Task: estimate the rev-vdW-DF2 result for Zr_Mo in Mo(111) (site depth 5.2 Å).
Answer: height h of Zr above the top atoms of the bare surface -5.13 angstrom, Δr(Zr) relative to the lattice site 0.06 angstrom, r(Zr–nearest Mo) 2.70 angstrom, net Bader charge of Zr 1.01 e and maximum host-atom displacement Δr$_{max}$ 0.09 angstrom

Task: estimate the rev-vdW-DF2 result for Zr occupying a single Si vacancy 2.6 Å below the MnP-type RhSi(011) surface with Si termination (indices refer to a cell with b < a < c).
Answer: height h of Zr above the top atoms of the bare surface -2.20 angstrom, Δr(Zr) relative to the lattice site 0.38 angstrom, r(Zr–nearest Rh) 2.49 angstrom, r(Zr–nearest Si) 2.92 angstrom, net Bader charge of Zr 1.61 e and maximum host-atom displacement Δr$_{max}$ 0.60 angstrom